Computed values

At the r2SCAN meta-GGA level, Ga3AlN4 (space group I-42m, No. 121) shows a density ρ of 5.45 g/cm^3, an energy relative to the most stable decomposition products of 11 meV atom⁻¹ and an E_coh of 4.79 eV/atom.
At the r2SCAN meta-GGA level, Zr4NbGe3 (space group I4/mcm, No. 140) shows a bulk modulus of 139 GPa.
At the r2SCAN meta-GGA level, ThCo3 (space group Cmcm, No. 63) shows an average volume per atom of 16.1 Å3/atom.
At the r2SCAN meta-GGA level, KY3Si4 (space group Pmmn, No. 59) shows an average volume per atom of 23.7 Å3/atom.
At the r2SCAN, against HSE06's band edges level, the hydrogen interstitial in Cu3Hg2Be2In2AlTe10 (space group C2, No. 5) shows a donor transition level below the conduction band minimum of 0.76 eV, a defect acceptor level above the valence band edge of 0.72 eV, a distance of the deepest charge transition level from the closer band edge of 0.72 eV and a defect formation energy of interstitial hydrogen in the +1 charge state for EF at the top of the valence band of 1.17 eV.
At the r2SCAN meta-GGA level, the (001) face of Sc2Ti5Al13 (space group P4/mmm, No. 123) shows an E_surf of 1.38 J/m^2.
At the r2SCAN meta-GGA level, KGa3O5 (space group P212121, No. 19) shows an average volume per atom of 14.5 Å3/atom.
At the r2SCAN+rVV10 level, the (211) face of BaAg2GeS4 (space group I-42m, No. 121) shows an E_surf of 0.62 J/m^2.